First-principles data

With GGA-PBEsol, we obtain for Pb2SSe (space group R-3m) a lattice constant a of 4.244 Å, a lattice constant c of 20.79 Å, a density of 8.073 g/cm³ and a mean distance to the nearest neighbour of 2.982 Å. Calculations on F4MnNi (space group Cmmm) with PET-OMat-S (machine-learned potential) yield a lowest optical phonon at the zone centre (negative if imaginary) of 60.49 cm⁻¹. Calculations on a freestanding sheet of copper monoxide (CuO) with MACE-MPA-0 (machine-learned potential) (remark: without LO-TO splitting) yield a highest zone-center phonon frequency of 472 cm-1. Calculations on TiO2-II (space group Pbcn) (-1% uniaxial strain along [001]) with GFN1-xTB (tight binding) yield a hole mass (harmonic mean over directions) of 1.067 m_e, an energy relative to the unstrained cell of 0.627 meV/atom and a uniaxial stress, positive in tension of -2.289 GPa. Measurements on unstrained TiO2 (anatase, I41/amd) find a hole mass of 0.8 m_e (298 K).